First-principles data

formula, space group, system, functional, remark, result
sapphire (alumina), -, "substitutional Mg on the Al site adjacent to substitutional N on the O site, charge +1, spin 1/2, about C1 symmetry, nucleus: N with 1 O at 1.42 Å, 2 Al at 1.93 to 2.06 Å and 1 Mg at 2.15 Å, part of the defect and with the most spin", r²SCAN on HSE06 geometries, in a test radical the isotropic part was over 25% off the all-electron value, isotropic part of the nitrogen-14 hyperfine tensor 54.5 MHz; dipolar hyperfine coupling T of ¹⁴N (A∥ = A_iso + 2T) 39.5 MHz
"RhCl(CO)2 + Cl2 → RhCl3(CO)2 (gas phase, oxidative addition)", -, -, ωB97M-V//ωB97X-D3(BJ), this method missed its lab check on transition metals' reaction enthalpies, heat of reaction ΔH at 298 K -142.7 kJ mol⁻¹; Gibbs free energy of the products relative to the reactants at 100 °C and 1 bar -85.7 kJ mol⁻¹; Gibbs free energy of the products relative to the reactants at 200 °C and 1 bar -70.0 kJ mol⁻¹; Gibbs free energy of the products relative to the reactants at 300 °C and 1 bar -54.5 kJ mol⁻¹; Gibbs free energy of the products relative to the reactants at 400 °C and 1 bar -39.1 kJ mol⁻¹
diamond-cubic Ge, Fd-3m, "P on Ge's site next to Sb on Ge's site, net spin 0 μB at charge +2 and 1 μB at charge +1", HISS, one charge is never the lowest (negative U); the pair isn't bound at some charges; this method missed its lab check, trap level E_t − E_v (2+/+) 0.65 eV; trap depth E_c − E_t (2+/+) 0.41 eV
gas-phase reaction SiF3OCH3 + CH3OH → SiF2(OCH3)2 + HF, -, -, transition-state theory with Eckart tunneling on ωB97M-V//ωB97X-D3(BJ), this method missed its lab check on rates, log10 of the bimolecular rate constant in cm³/(molecule·s) at 100 °C (high-pressure limit) -25.9; log10 of the bimolecular rate constant in cm³/(molecule·s) at 200 °C (high-pressure limit) -23.6; log10 of the bimolecular rate constant in cm³/(molecule·s) at 300 °C (high-pressure limit) -22.0; log10 of the bimolecular rate constant in cm³/(molecule·s) at 400 °C (high-pressure limit) -20.9
bare Al(111) surface, -, "reaction OMe* + H* → MeOH (ligand's removal by adsorbed hydrogen; following MeOH → OMe* + H*), 1.10 nm² cell", r²SCAN+rVV10, not checked against measurements, activation energy 1.14 eV; backward barrier from the adsorbed products 0.65 eV
near-interface indium vacancy at the Al2O3/In0.5Ga0.5As(001) interface with cation termination, -, "9.3 Å into the In0.5Ga0.5As from interface 2, the lower cation-terminated (001) face of In0.5Ga0.5As against Al2O3, at a site bonded to 4 As", HISS, one site in one model; the defect moves or rebonds away from this site; the same calculation in HSE06 missed its lab check, effective correlation energy U_eff at charge state +2 -0.48 eV
nitrided SiO2/4H-SiC(11-20), -, N atom (bonded to 3 Si at 1.73 to 1.75 Å; 4.4 Å from the defect's centre; 1.0 Å into the 4H-SiC from the interface) at interstitial H (charge -1; 2.4 Å into the amorphous SiO2 from the interface) in a stack, HSE06 ΔSCF, atoms' shifts narrowly missed their lab check; one small model of the interface, ΔE_B(N 1s) relative to the same atom in the defect-free system -0.51 eV
exchange reaction RuCl2(CO)3(g) + Zn(C2H5)2(g) → Ru(C2H5)Cl(CO)3(g) + Zn(C2H5)Cl(g), -, -, collision theory for hard spheres 5 Å across, "not checked against measurements; no saddle was found, and the real rate may be far lower", "log10 k_∞ at 100 °C (upper limit, k_∞ in cm³ molecule⁻¹ s⁻¹) -9.6; log10 k_∞ at 200 °C (upper limit, k_∞ in cm³ molecule⁻¹ s⁻¹) -9.6; log10 k_∞ at 300 °C (upper limit, k_∞ in cm³ molecule⁻¹ s⁻¹) -9.5; log10 k_∞ at 400 °C (upper limit, k_∞ in cm³ molecule⁻¹ s⁻¹) -9.5"
Zr on the Hf sublattice at the (-111) twin boundary of monoclinic HfO2, -, "substituting for Hf 1.0 Å from the boundary plane, charge 0, one solute atom per 1.32 nm²", DFT-r2SCAN, not checked against measurements, ΔE_seg from a substitutional site in bulk HfO2 (negative = attractive) -0.11 eV
amorphous SiO2 bearing 2.1 trimethylsiloxy (OSiMe3) groups and 2.1 OH per nm², -, "C atom (in C2HF3O2; bonded to 3 F and C) of reacted CF3COOH (turned into C3H4F3O2 (with CH3 from the slab, on Si)), coverage 0.69 per nm²", HSE06 ΔSCF on r²SCAN+rVV10 geometries, "not checked against measurements; one small patch, and a learned potential made the glass; the surface is metastable, as it has a lower form; other products may be lower", C 1s XPS chemical shift referenced to the C atom bonded to C and 3 F in the free CF3COOH molecule -2.12 eV
the reaction CH3CH2OH* + Br* → CH3CH2O* + HBr* on Mo(110) precovered with 5.3 Br per nm², -, 1.12 nm² cell, r²SCAN+rVV10//rev-vdW-DF2, "the same calculation in rev-vdW-DF2 missed its lab check on clean surfaces' barriers; the layer rearranges into a higher form than its reference, and a lower one may exist", "activation barrier with respect to the separately adsorbed reactants 1.21 eV; reverse barrier referenced to the products adsorbed separately 0.37 eV; transition-state energy relative to that on the clean surface, both referenced to the gas phase 0.62 eV"
"TS2 (Si–N bond cleavage, SiCN model cluster SiF3-NHCH3, aqueous F⁻ etchant)", -, "3 further explicit waters, etchant at 1 mol/L, associative path; at this point: Si-O forms", ωB97M-V/SMD//B3LYP-D4, -, WBI(Si–N_leaving) 0.68; IAO charge on the central Si atom 1.96 e; IAO charge on the leaving N -0.84 e; forming-bond Si–O Wiberg index 0.17
reaction Al(EtCp)Cl2* → AlCl2* + (EtCp)* on Al-terminated Ni2Al3(10-11), -, -, optB88-vdW//rev-vdW-DF2, the same calculation in rev-vdW-DF2 missed its lab check, reaction barrier measured from the adsorbed reactant 0.51 eV; TS energy vs. gas-phase reactant -2.18 eV
"HfCp(NMe2)3 adsorbed on hydroxylated monoclinic ZrO2(-111), with 4.5 bridging OH per nm²", -, "coverage 0.75 per nm², intact", RPBE-D3//r²SCAN+rVV10, "not checked against measurements; partly dissociated, with a bond stretched by over 18%; at best metastable, as a reacted form is lower in r2SCAN+rVV10; a bond of the surface opens", E_ad (negative values indicate attraction to the surface) -1.47 eV
amorphous In-Ga-Zn oxide (In:Ga:Zn = 5:1:3), -, "H atom (neighbours Zn at 1.62 Å (which has 3 O), Zn at 1.68 Å (3 O); nearest O at 2.51 and 2.55 Å) at an O vacancy holding one H (charge 0; as H on metal; the missing O was bonded to 1 Ga and 2 Zn; nearest metals Zn at 1.6 Å, Zn at 2.0 Å, Ga at 2.3 Å, In at 3.1 Å and Ga at 3.4 Å)", HSE06 on r²SCAN geometries, a learned potential made the glass; it may ionize in a larger cell; this form is never the stable one in HSE06, atomic s spin population ρ_s in the PAW sphere 0.003 electrons
the gas-phase abstraction Cu(hfac)(vtms) + CH3 → Cu(Si(CH2)(CH3)2(CHCH2))(hfac) + CH4, -, "hfac: hexafluoroacetylacetonate, vtms: vinyltrimethylsilane, SiC5H12", transition-state theory with Eckart tunneling on r²SCAN-D4//ωB97X-D3(BJ), not checked against measurements, log10 of the bimolecular rate constant in cm³/(molecule·s) at 100 °C (high-pressure limit) -17.4; log10 of the bimolecular rate constant in cm³/(molecule·s) at 200 °C (high-pressure limit) -16.8; log10 of the bimolecular rate constant in cm³/(molecule·s) at 300 °C (high-pressure limit) -16.3; log10 of the bimolecular rate constant in cm³/(molecule·s) at 400 °C (high-pressure limit) -15.9